Computed values

[rMS-RPBEl] ScAuZnAl, (110) film, about 9 Å thick, with Hg for the outermost Zn: DOS within ~0.2 eV of E_F = 0.379 states/eV per atom
[MGGAC] Zr₃RhN (No. 63), (110) slab, 12.5 Å film: DOS within ~0.2 eV of E_F = 0.673 states/eV per atom
[HSE06] Ca₅Au₄In (No. 123): DOS within ~0.2 eV of E_F = 0.504 states/eV per atom
[HLE17] PdTeSe (No. 11), (010) slab, 11.7 Å film: DOS within ~0.2 eV of E_F = 0.510 states/eV per atom
[HSE06] α-WB, (100) slab, 7.8 Å film: DOS within ~0.2 eV of E_F = 0.435 states/eV per atom
[WC] WNi₂Cu (No. 123), (110) slab, 7.5 Å film: DOS within ~0.2 eV of E_F = 0.714 states/eV per atom
[PBEsol] AgGa2Al3 (C2/m), (010) surface, 13.0 Å film: DOS within ~0.2 eV of E_F = 0.372 states/eV per atom
[r²SCAN] Rh₅Pt₂ (No. 139), (100) slab, 4.0 Å film: DOS within ~0.2 eV of E_F = 2.083 states/eV per atom
[r2SCAN+D3(BJ)-ATM] La₂Pt₂Au (No. 127), (101) slab, 12.1 Å film (remark: doubtful): DOS within ~0.2 eV of E_F = 0.575 states/eV per atom
[optPBE-vdW] TaPd₅Al₄ (No. 123), (110) slab, 4.2 Å film (remark: doubtful): DOS within ~0.2 eV of E_F = 0.474 states/eV per atom
[PBEsol] Pd₂B (No. 58), (010) slab, 12.7 Å film: DOS within ~0.2 eV of E_F = 0.289 states/eV per atom
[PBEsol] AuCuIn (No. 139), (001) slab, 6.8 Å film: DOS within ~0.2 eV of E_F = 0.481 states/eV per atom
[r²SCAN] Ca₂CuO₂Cl₂ (No. 139): DOS within ~0.2 eV of E_F = 0.119 states/eV per atom
[r²SCAN] MgScS₂ (No. 166), (11-20) slab, 9.0 Å film: DOS within ~0.2 eV of E_F = 0.545 states/eV per atom
[HSE06] Hf₅Mn₄Ga (No. 123), (110) slab, 6.7 Å film: DOS within ~0.2 eV of E_F = 0.577 states/eV per atom, DOS spin polarization near E_F = -25.70 %, maximum local spin moment = 3.952 Bohr magnetons
[r²SCAN] C40 TiSi2 (P6222), (11-20) surface, 3.9 Å film: DOS within ~0.2 eV of E_F = 0.673 states/eV per atom
[PBEsol] Cr₂C (No. 166), (11-20) slab, 5.5 Å film: DOS within ~0.2 eV of E_F = 1.182 states/eV per atom
[PBEsol] CoPd₅ (No. 65), (100) slab, 3.8 Å film: DOS within ~0.2 eV of E_F = 1.384 states/eV per atom, DOS spin polarization near E_F = -52.98 %, maximum local spin moment = 2.266 Bohr magnetons
[r²SCAN] Nb₂W₃Mo₄ (No. 164), (10-10) slab, 7.7 Å film: DOS within ~0.2 eV of E_F = 0.769 states/eV per atom
[LDA] Sc₅HfN₄, (100) film, about 13 Å thick (on the ordered crystal's own axes): DOS within ~0.2 eV of E_F = 0.478 states/eV per atom
[HSE06+D3(BJ)] GeSeTe (Pmm2): DOS within ~0.2 eV of E_F = 0.200 states/eV per atom, mean carrier speed at the Fermi energy = 5.215 10⁵ m/s
[PBEsol+SOC] Ta₂MoMn (No. 123): DOS within ~0.2 eV of E_F = 0.687 states/eV per atom
[PBEsol] BaPt4Si4 (I4/m), (100) surface, 12.7 Å film: DOS within ~0.2 eV of E_F = 0.381 states/eV per atom
[HSE06] La₃Au₂Si₄ (No. 12): DOS within ~0.2 eV of E_F = 0.383 states/eV per atom
[r²SCAN] V₅Mo₄Rh (No. 123), (110) slab, 4.3 Å film: DOS within ~0.2 eV of E_F = 1.233 states/eV per atom
[PBEsol] IrRhCoNi (No. 160), (11-20) slab, 6.6 Å film: DOS within ~0.2 eV of E_F = 1.619 states/eV per atom, DOS spin polarization near E_F = -26.21 %, maximum local spin moment = 1.911 Bohr magnetons
[r²SCAN] Pd₂CuIn (No. 156), (11-20) slab, 7.3 Å film: DOS within ~0.2 eV of E_F = 0.534 states/eV per atom
[LDA] V₅Co (No. 65): DOS within ~0.2 eV of E_F = 0.969 states/eV per atom
[PBEsol] Ru₂IrCo (No. 187), (11-20) slab, 4.0 Å film: DOS within ~0.2 eV of E_F = 1.546 states/eV per atom, DOS spin polarization near E_F = -2.06 %, maximum local spin moment = 1.672 Bohr magnetons
[r2SCAN+rVV10] CoPtNi₃Al₃ (No. 99): DOS within ~0.2 eV of E_F = 0.537 states/eV per atom
[r²SCAN] CaIrSn, (100) film, about 11 Å thick (on the ordered crystal's own axes), with La for the outermost Ca: DOS within ~0.2 eV of E_F = 0.498 states/eV per atom
[r²SCAN] ordered TiIn₀.₈Ga₀.₂ (No. 123): DOS within ~0.2 eV of E_F = 0.697 states/eV per atom